Calculated properties

r2SCAN+rVV10 with HSE06 band edges gives trigonal Si₃N₄(101̄0) contacted by Ni₂In₃(0001) (remark: this method failed a lab check: a barrier's change between two metals on one substrate) an electron barrier height of 3.90 eV and a hole barrier height of 2.24 eV. r2SCAN+rVV10 with HSE06 band edges predicts that monolayer GeS/Mo(111) (remark: the sheet didn't stay whole; this method failed a lab check: a barrier's change between two contacts, against spectra) has an electron barrier height of 1.342 eV and a hole barrier height of 1.058 eV. r2SCAN with HSE06 band edges gives a film of Mo₂B on 6H-SiC(0001) (remark: this method failed its lab check) an electron barrier height of 0.89 eV and a hole barrier height of 2.02 eV. r2SCAN+rVV10 with HSE06 band edges gives CdO(100) contacted by PrMg(110) (remark: this method failed a lab check: a barrier's change between two metals on one substrate; 4f levels left out) an electron barrier height of -1.30 eV and a hole barrier height of 2.18 eV. r2SCAN with HSE06 band edges gives a film of Ir₂Si on Si(100), with interfacial Pt (remark: this method failed its lab check) an electron barrier height of 0.83 eV and a hole barrier height of 0.29 eV. r2SCAN+rVV10 with HSE06 band edges predicts that In(101) on top of YTaO₄(1̄11) has an electron barrier height of 1.52 eV. r2SCAN+rVV10 with HSE06 band edges predicts that monolayer MoS₂/Ga(010) (remark: this method failed a lab check: a barrier's change between two contacts, against spectra) has an electron barrier height of 0.539 eV and a hole barrier height of 1.539 eV. r2SCAN with HSE06 band edges predicts that a film of CuAl₂ on 4H-SiC(0001̄) (remark: this method failed its lab check) has an electron barrier height of 2.31 eV and a hole barrier height of 0.83 eV.